We ran transition-state theory on r2SCAN+rVV10 on the etch step (*O)3SiF + HF(g) + HF(g) → (*O)2SiF2 + *OH + HF(g) (HF breaking the Si-O back bond, with a second HF as the proton's relay) on amorphous SiO2 surface with 4.1 OH nm⁻² (at a site where one Si atom starts bonded to F at 1.59, O at 1.60, O at 1.62, O at 1.63 Å, 1.45 nm² cell) (remark: this method missed its lab check on barriers; a higher saddle may lie on the way; one patch of a glass that a learned potential made; one site of one small amorphous model; the reference surface relaxed to a lower form; the surface is metastable, as it has a lower form) and found that its log10 of the first-order rate constant in s⁻¹ for reaction of the adsorbed reactant at 25 °C is -4.3, its log10 of the first-order rate constant in s⁻¹ for reaction of the adsorbed reactant at 250 °C is 2.6 and its log10 of the first-order rate constant in s⁻¹ for reaction of the adsorbed reactant at 600 °C is 6.2.